Simulation summary

With DFT-PBEsol, we obtain for a neutral vacant aluminum site (site 4 of 4) in GaAl2N3 in No. 8 (36-atom cell) a largest atomic spin magnetic moment of 0.454 μ_B. Calculations on Cd4S2TeSe in No. 6 with Stillinger-Weber (force field) yield a shear sound speed (polycrystalline) of 2.407 km/s and a Debye temperature Θ_D from the average sound velocity of 263.3 K. Calculations on a neutral silicon antisite on the carbon site in Si7C in No. 115 (32-atom cell) with GFN1-xTB (tight binding) yield an average DOS within approximately ±0.4 eV of the Fermi level of 0.103 states/eV per atom. With DFT-PBEsol, we obtain for the (101) surface of TiNiSi4 in P4/mmm (12.6 Å film) an average DOS within approximately ±0.2 eV of the Fermi level of 0.499 states/eV per atom.